Simulation summary

r2SCAN+rVV10 run on T-phase (P42/nmc) HfO2 (110) film with 4 layers of metal ions and vacuum on both sides, Miller indices referred to a 3.6 × 3.6 × 5.2 Å cell, 2 H2O adsorbed per 26 Å² surface cell on each side (remark: not checked against measurements) finished: change from the bulk in the spacing between cation layers 1 and 2 (counted from the surface, mean of both faces) = 0.0 %, change from the bulk in the spacing between cation layers 2 and 3 (counted from the surface, mean of both faces) = -0.4 %
DD-PBE0 run on F on O's site in amorphous In-Zn oxide (In:Zn = 1:5), at an O site originally bonded to Zn at 1.94 Å, Zn at 1.94 Å, Zn at 2.03 Å, Zn at 2.14 Å, Fermi level at the conduction band minimum, against ½F2 and ½O2 (remark: a learned potential made the glass; not checked against measurements; one site in one model) finished: formation energy (charge +1) = -1.28 eV, formation energy (charge -1) = -0.32 eV
optB88-vdW//rev-vdW-DF2 run on the reaction CH3C(CH2)CH2* → CH3C(CH)CH2* + H* on N-terminated ε-TaN(10-11) (remark: the same calculation in rev-vdW-DF2 missed its lab check) finished: activation barrier from the adsorbed reactant = 0.83 eV
transition-state theory on rev-vdW-DF2//r2SCAN+rVV10 run on Ru (0001), bare, reaction Ru(dmbd)(CO)3 → Ru(dmbd)(CO)2* + CO* (Ru(dmbd)(CO)3 = tricarbonyl(2,3-dimethylbutadiene)ruthenium) at a full inhibitor layer of bis(dimethylamino)dimethylsilane (bound by SiMe2(NMe2)2 → SiC6H17N2* + ½ H2; 1.9 per nm²), surface cell area 1.57 nm², p = 10 Pa (remark: not checked against measurements; from a constrained structure, not a true saddle; the inhibitors move aside, over an unknown barrier; the top may be a constrained point on the way into the layer; with estimated vibrations) finished: log10 of the rate constant of the reaction from the adsorbed state in s⁻¹ (250 °C) = -2.0
LAK on r2SCAN geometries run on amorphous InGaZnO4 (cooled at 270 K/ps), O atom (bonded to 2 In and 2 Zn; 3.59 Å from the defect) at an O vacancy holding two H (charge 0; as two H on metals; the missing O was bonded to 1 In, 1 Ga and 2 Zn; nearest metals Ga at 1.8 Å, Zn at 2.0 Å, In at 2.2 Å, Zn at 2.3 Å and In at 3.6 Å) (remark: such values missed their lab check; a learned potential made the glass) finished: quadrupole coupling C_Q of ¹⁷O = 3.11 MHz
rev-vdW-DF2//r2SCAN+rVV10 run on hydrogen-terminated silicon (110) with one Si-H bond per top-layer atom, etch step (*Si)(*SiH)2SiH + H2(g) → (*Si)(*SiH)SiH2 + *SiH2 (H2 breaking the Si-Si chain bond), 1.25 nm² supercell (remark: r2SCAN+rVV10 missed its lab check on barriers) finished: activation barrier (from the adsorbed state) = 2.83 eV, transition-state energy (relative to the separated reactants) = 2.79 eV, reverse barrier = 1.93 eV
r2SCAN+rVV10 run on amorphous SiO2 with 4.1 OH/nm², band of the skeletal bend at CH bonded to two C and Hf (the lower in wavenumber of 2 such; 2 modes per cell) at the reacting site before the step O-H* + O-Hf(C5H5)(NMe2)2* → (O)2Hf(C5H5)(NMe2)* + HNMe2 (earlier: HfCp(NMe2)3 binds at O-H and loses NMe2 as HNMe2), 1.5 nm² supercell (remark: not checked against measurements; one small patch, and a learned potential made the glass) finished: infrared intensity (per cell, field normal to the surface) = 0.4 km/mol
PBEsol run on SrTiO3 in the perovskite structure with 1 vacant Sr site and 1 vacant O site for every 4 formula units, most stable configuration found, fully relaxed, P1 symmetry, pseudocubic a ≤ b ≤ c (remark: not checked against measurements) finished: lattice constant a = 3.794 Å, lattice constant b = 3.936 Å, lattice constant c = 3.953 Å, volume per formula unit = 59.03 Å³, mean bond angle at the anions that join octahedra = 159.6 degrees, largest deviation of a cell angle from 90° = 0.3 degrees